First-principles data

intermetallic Ru2Ir2CuAl3 [I-4m2], Ge_Al (site 2 of 2), doped with 16.7% germanium by WC (remark: doubtful) -> D(E) averaged from about 0.4 eV below to about 0.4 eV above E_F 0.660 states/eV per atom
pilsenite (Bi4Te3), (11-20) surface plane, 6.7 Å thin film by DFT-PBE -> mean distance to the closest neighbouring atom 3.048 Å, film thickness (nucleus to nucleus) 4.530 Å, smallest interatomic separation 3.004 Å
ordered In0.6Ga0.4P0.6As0.4 [Cm], Cd_In (site 2 of 3), substituted fraction x = 1/9 by MS2 -> calculated widest band gap in the vicinity of the Fermi level 0.425 eV, calculated gap between the highest occupied and lowest unoccupied levels 0.000 eV
WGe2 (tungsten digermanide) [I4/mmm], (001) surface plane, 4.1 Å thin film by DFT-PBE -> D(E) averaged from about 0.2 eV below to about 0.2 eV above E_F 1.203 states/eV per atom
Pd2Si (palladium silicide) [P31m], Ge_Si (site 2 of 2), substituted fraction x = 1/9 by PBE+rVV10L (remark: doubtful: it includes the strain energy of another functional's geometry) -> energy of substitution 0.69 eV
Ge3C [P-4m2], (100) surface plane, 5.4 Å thin film by DFT-PBEsol -> D(E) averaged from about 0.2 eV below to about 0.2 eV above E_F 0.298 states/eV per atom
yttrium indium nitride (YIn3N4) [Pmmm], Pb_In (site 1 of 2), doped with 16.7% lead by DFT-PBEsol -> unit-cell parameter a 3.379 Å, b-axis length 4.787 Å, c 6.676 Å, ⟨d_NN⟩ (dopant site, 6-fold coordination) 2.430 Å, lattice volume change on a per-atom basis 3.607 %
famatinite (Cu3SbS4), As_Sb, substituted fraction x = 1/4 by DFT (r2SCAN) -> D(E) averaged from about 0.4 eV below to about 0.4 eV above E_F 0.260 states/eV per atom
Cd3SSeTe [Imm2], (100) surface plane, 6.6 Å thin film by SevenNet-l3i5 (machine-learned potential) -> surface energy σ 0.27 J m-2
lead tin selenide (PbSnSe2) [R-3m], (11-20) surface plane, 4.3 Å thin film by DFT-PBE -> surface energy σ 0.15 J m-2
hafnium cobalt germanide (Hf3Co2Ge3) [Cmcm] by DFT-PBEsol -> ΔH_f -0.72 eV atom⁻¹
hafnium tin oxide (HfSnO4) [Cmmm], neutral V_Sn, +3% biaxial strain in the (001) plane ({001} in the parent tetragonal cell), 24-atom supercell by DFT-PBEsol -> total spin moment per cell 3.983 μB, largest local magnetic moment (spin contribution) 0.642 μB
intermetallic AuCu4 [R-3m], (10-11) surface plane, 6.9 Å thin film by DFT (LDA) -> D(E) averaged from about 0.2 eV below to about 0.2 eV above E_F 0.319 states/eV per atom
theta-Al2Cu [I4/mcm], neutral V_Al, 24 atoms per supercell by DFT-PBEsol -> mean radial shift ⟨Δr⟩ of the defect's first neighbours (negative if inward) -0.026 Å, largest atomic shift in the host crystal 0.151 Å
tin platinum selenide (SnPtSe4) [P-3m1], Fe_Sn, substituted fraction x = 1/4 by DFT (LDA) (remark: doubtful) -> D(E) averaged from about 0.4 eV below to about 0.4 eV above E_F 0.317 states/eV per atom
nickel cobalt germanide (NiCo2Ge2) [P3m1], neutral B_i, 30 atoms per supercell by optB88-vdW -> D(E) averaged from about 0.4 eV below to about 0.4 eV above E_F 0.775 states/eV per atom
ordered W0.5Mo0.5S0.5Se1.5 [P3m1], P_Se (site 2 of 3), substituted fraction x = 1/12 by PBE+D3(BJ) -> unit-cell parameter a 3.250 Å, c 12.39 Å, ⟨d_NN⟩ (dopant site, 3-fold coordination) 2.428 Å, lattice volume change on a per-atom basis -1.399 %
VSi2 (vanadium disilicide), (001) thin film, approx. thickness 10 Å, Nb instead of the outermost V by rVV10 -> calculated band gap 0.00 eV
Cs2NiF6 (cesium hexafluoronickelate(IV)) [Fm-3m], (110) surface plane, 9.4 Å thin film by DFT-PBEsol -> E_vac − E_CBM 6.04 eV
CrB2 (chromium diboride), (11-20) thin film, approx. thickness 7 Å, W instead of the outermost Cr by DFT-PBE -> total magnetic moment per atom 0.00 μB per atom
fcc silver, (001) surface plane, 8.3 Å thin film by DFT-PBE -> D(E) averaged from about 0.2 eV below to about 0.2 eV above E_F 0.281 states/eV per atom
LiFe6Si3Ge [R3m] by PET-OMat-S (machine-learned potential) -> volume 12.1 A^3/atom
NbRe3S4Te4 [R3m], neutral Te vacancy (next to 3 Re), 24-atom cell, from the pure elements by PET-OMat-S (machine-learned potential) -> formation energy E_f 2.82 eV
wolframite indium tantalate, (010) surface plane, 11.6 Å thin film by DFT-PBEsol -> surface energy σ 0.87 J m-2